Computed values

With HSEsol, we obtain for Al$_{31}$Bi$_{2}$Sb$_{15}$As$_{16}$ (space group P1) a formation energy per atom of -0.38 eV atom⁻¹.

With r²SCAN+U, we obtain for CuCo$_{11}$O$_{11}$F (space group C2/m) a formation energy per atom of -1.19 eV atom⁻¹.

Calculations on Mn$_{16}$Ni$_{3}$ZnBi$_{8}$ (space group P422) with DFT-r2SCAN yield a formation energy per atom of -0.07 eV atom⁻¹.

Calculations on Gd4Cu2O (space group I4/mmm) with DFT-r2SCAN yield a formation energy per atom of -0.91 eV atom⁻¹.

Calculations on Ti$_{3}$Tc$_{2}$Ru (space group Cmmm) with DFT-r2SCAN yield a formation energy per atom of -0.64 eV atom⁻¹.

With DFT-r2SCAN, we obtain for HgTe$_{2}$O$_{5}$ (space group Pbcn) a formation energy per atom of -0.87 eV atom⁻¹.

As measured, K2SO4 (Pnma) has a formation enthalpy of -1437.8 kJ/mol (arcanite, 298 K). Calculations on K2SO4 (space group Pnma) with DFT-PBEsol yield a formation energy per atom of -1.96 eV atom⁻¹.

With r²SCAN+rVV10, we obtain for Ca3GeSe2S2 (space group Cmc21) a formation energy per atom of -1.84 eV atom⁻¹.

Calculations on TlV$_{15}$F$_{48}$ (space group P$\bar{1}$) with r²SCAN+U yield a formation energy per atom of -3.11 eV atom⁻¹.

Calculations on AuHf$_{15}$Ti$_{7}$NbO$_{48}$ (space group Cmm2) with DFT-r2SCAN yield a formation energy per atom of -3.42 eV atom⁻¹.

Calculations on Ta$_{2}$O$_{4}$(CO$_{3}$) (space group P2/m) with DFT-r2SCAN yield a formation energy per atom of -2.55 eV atom⁻¹.

With DFT-r2SCAN, we obtain for Ta$_{2}$Si$_{3}$As (space group Pmma) a formation energy per atom of -0.46 eV atom⁻¹.

Calculations on SrPt$_{4}$P$_{6}$ (space group C2/m) with DFT-r2SCAN yield a formation energy per atom of -0.90 eV atom⁻¹.

Calculations on HfCu$_{6}$Ga$_{6}$ (space group Immm) with DFT-r2SCAN yield a formation energy per atom of -0.23 eV atom⁻¹.

Calculations on K$_{3}$Gd$_{3}$O$_{5}$NH (space group C2/m) with DFT-r2SCAN yield a formation energy per atom of -2.42 eV atom⁻¹.

With r²SCAN+rVV10, we obtain for HgCdIn4Se8 (space group F-43m) a formation energy per atom of -0.64 eV atom⁻¹.

Calculations on V$_{4}$O (space group P4/nmm) with DFT-r2SCAN yield a formation energy per atom of -0.91 eV atom⁻¹.

Calculations on SrCaCu$_{4}$ (space group Imm2) with DFT-PBEsol yield a formation energy per atom of -0.03 eV atom⁻¹.

With DFT-r2SCAN, we obtain for Li2CdGeS4 (space group I-4) a formation energy per atom of -0.99 eV atom⁻¹.

With DFT-r2SCAN, we obtain for Ag$_{5}$CuV$_{2}$O$_{8}$ (space group P1) a formation energy per atom of -1.29 eV atom⁻¹.

Calculations on Mg2NiO4 (space group Cmmm) with DFT-HSE06 yield a formation energy per atom of -1.98 eV atom⁻¹.

With DFT-r2SCAN, we obtain for Be2Zn (space group Fd-3m) a formation energy per atom of 0.04 eV atom⁻¹.

With PBE0, we obtain for Ba27O26Te (space group Fm-3m) a formation energy per atom of -2.51 eV atom⁻¹.

Calculations on TlSr$_{4}$O$_{5}$ (space group I4/m) with DFT-r2SCAN yield a formation energy per atom of -2.51 eV atom⁻¹.